Calculated properties

Q: What does r²SCAN on r²SCAN+rVV10 geometries give for a C atom (bonded to H and 2 C, and to Ga of the surface) of intact adsorbed MgCp2 on pristine GaAs (110) facet (areal coverage of 0.74 per square nanometer) (remark: partly dissociated, with a bond stretched by over 18%)?
A: The Bader charge of C (ground state) is -0.23 e, the Bader charge of C (with the core hole, counting its charge) is -1.28 e and the adsorbate's gain of Bader electrons with the core hole (which overstates the charge transfer) is 0.31.

Q: What does r²SCAN on r²SCAN+rVV10 geometries give for a C atom (in C3H9Si; bonded to 3 H and Si; one of 3 alike) of the adsorbed product of the step SiHMe3 → SiMe3* + H* on adsorbate-free Pt(111) (areal coverage of 0.94 per square nanometer) (remark: the program warned about the relaxation's electronic state; the product may have lower forms)?
A: The Bader charge of C (ground state) is -0.74 e, the Bader charge of C (with the core hole, counting its charge) is -1.40 e and the adsorbate's gain of Bader electrons with the core hole (which overstates the charge transfer) is 0.38.

Task: estimate the r²SCAN on r²SCAN+rVV10 geometries result for a C atom (bonded to 3 H and C; one of 6 alike) of intact adsorbed 2,2,6,6-tetramethyl-3,5-heptanedione (enol) on O-precovered Ru(0001) (0.25 ML, hcp sites, 2×2) (areal coverage of 0.57 per square nanometer).
Answer: Bader charge of C (ground state) 0.02 e, Bader charge of C (with the core hole, counting its charge) -1.10 e, adsorbate's gain of Bader electrons with the core hole (which overstates the charge transfer) 0.37 and range of the initial-state C 1s shifts over the like atoms (highest less lowest) 0.66 eV

Task: estimate the r²SCAN on r²SCAN+rVV10 geometries result for a C atom (bonded to O and Co, and to O of the surface) of intact adsorbed CoCp(CO)2 on bare monoclinic ZrO2(-111) (coverage 0.75 per nm²).
Answer: Bader charge of C (ground state) 1.28 e

Q: What does r²SCAN on r²SCAN+rVV10 geometries give for a C atom (in C3H8N; bonded to 3 H and C) of reacted Ti(NEtMe)4 (split into C9H24N3Ti (on Si and Ti) and C3H8N (on Ti)) on pristine (001) facet of C54-type TiSi$_{2}$ (areal coverage of 0.64 per square nanometer) (remark: the thin slab distorts; the surface is metastable, as it has a lower form; other products may be lower)?
A: The Bader charge of C (ground state) is 0.01 e, the Bader charge of C (with the core hole, counting its charge) is -1.11 e and the adsorbate's gain of Bader electrons with the core hole (which overstates the charge transfer) is 0.50.

Task: estimate the r2SCAN meta-GGA result for an extra C atom in amorphous Ta50Si20N30 (in one cell, at the most stable site, with nearby atoms Ta 2.16, Ta 2.19, Ta 2.21, Ta 2.21, Ta 2.26, Ta 2.76 Å away) (remark: a most stable site has a host atom moved to another place, and a lower one may have been missed; a learned potential made the glass).
Answer: Bader charge of C -1.90 e, rough partial volume of C 6.5 Å³ and largest displacement of a host atom (one of N) 3.14 Å

Task: estimate the r²SCAN on r²SCAN+rVV10 geometries result for a C atom (in C7H17HfN2O2; bonded to 3 H and N; one of 2 alike) of the adsorbed product of the step O-Hf(NEtMe)3* + HCOOH → O-Hf(NEtMe)2(O2CH)* + HNEtMe (earlier: Hf(NEtMe)4 binds at O-H and loses NEtMe as HNEtMe) on hydroxylated α-cristobalite SiO$_{2}$(101) (single silanols, 4.9 OH/nm²) (areal coverage of 0.61 per square nanometer) (remark: the product may have lower forms).
Answer: Bader charge of C (ground state) 0.35 e, Bader charge of C (with the core hole, counting its charge) -0.78 e, adsorbate's gain of Bader electrons with the core hole (which overstates the charge transfer) 0.09 and range of the initial-state C 1s shifts over the like atoms (highest less lowest) 0.20 eV

Task: estimate the r²SCAN on r²SCAN+rVV10 geometries result for a C atom (in C12H31MoN4; bonded to 3 H and N; C-N 1.46 Å; one of 2 alike) of reacted Mo(NtBu)2(NMe2)2 (turned into C12H31MoN4 (with H from the slab, on O)) on OH/H-terminated Si(100)-(2×1) (one of each per dimer, all OH on the same side of the dimer row) (areal coverage of 0.42 per square nanometer) (remark: the surface is metastable, as it has a lower form; other products may be lower).
Answer: Bader charge of C (ground state) 0.41 e, Bader charge of C (with the core hole, counting its charge) -0.77 e, adsorbate's gain of Bader electrons with the core hole (which overstates the charge transfer) 0.11 and range of the initial-state C 1s shifts over the like atoms (highest less lowest) 0.15 eV